Computed values

| compound | space group | system | functional | remark | result | lab value |
|---|---|---|---|---|---|---|
| perovskite LuLaO$_3$ | - | +2% [100] uniaxial strain | r²SCAN | - | lattice constant a 6.129 Å; lattice constant b 8.322 Å; lattice constant c 5.781 Å; density 8.152 g/cm³; mean distance to the nearest neighbour 2.241 Å; shortest distance from O to its first shell of neighbours 2.208 Å | - |
| SiO$_2$ | Ibam, No. 72 | - | GGA-PBEsol | - | lattice constant a 4.937 Å; lattice constant b 10.87 Å; lattice constant c 8.973 Å; density 2.486 g/cm³; mean distance to the nearest neighbour 1.617 Å | SiO2 (amorphous, fused quartz glass): density 2.2 g/cm³ (293 K) |
| Mg4Hg2Te3S3 | P1 | - | r²SCAN | - | lattice constant a 7.485 Å; lattice constant b 7.492 Å; lattice constant c 7.508 Å; density 4.718 g/cm³; mean distance to the nearest neighbour 2.555 Å | - |
| ilmenite NiTiO3 | R-3 | +1.5% uniaxial strain along [1-100] | HSE06 | not the ground state | lattice constant a 5.072 Å; lattice constant c 13.74 Å; density 5.086 g/cm³; mean distance to the nearest neighbour 1.896 Å; shortest distance from Ni to its first shell of neighbours 2.045 Å; longest distance from Ni to its first shell of neighbours 2.121 Å | unstrained NiTiO3 (hexagonal, R-3): density 5 g/cm³ (298 K); unstrained NiTiO3 (ilmenite type, R-3): a = 5.039, c = 13.811 Å |
| AuLiCuPSe4 | I-4 | +1.5% uniaxial strain along [001] | HSE06 | - | lattice constant a 5.726 Å; lattice constant c 10.97 Å; density 5.671 g/cm³; mean distance to the nearest neighbour 2.345 Å; shortest distance from Cu to its first shell of neighbours 2.430 Å; longest distance from Cu to its first shell of neighbours 2.430 Å | - |
| In5Ga2P5As2 | R3m | at 2 GPa | HSE06 | - | lattice constant a 4.089 Å; lattice constant c 70.34 Å; density 4.980 g/cm³; mean distance to the nearest neighbour 2.466 Å; shortest distance from P to its first shell of neighbours 2.346 Å; longest distance from P to its first shell of neighbours 2.539 Å | - |
| YHBr$_2$ | P6$_3$/mmc, No. 194 | -2.4% biaxial strain parallel to (0001) | r2SCAN+D3(BJ) | - | lattice constant a 3.725 Å; lattice constant c 14.19 Å; density 4.865 g/cm³; mean distance to the nearest neighbour 2.523 Å; shortest distance from Br to its first shell of neighbours 2.895 Å; longest distance from Br to its first shell of neighbours 2.895 Å | - |
| AlPd$_3$ | Immm, No. 71 | - | r²SCAN | - | lattice constant a 4.000 Å; lattice constant b 4.015 Å; lattice constant c 7.253 Å; density 9.871 g/cm³; mean distance to the nearest neighbour 2.699 Å; mean distance from Al to its 12 nearest neighbours 2.746 Å | - |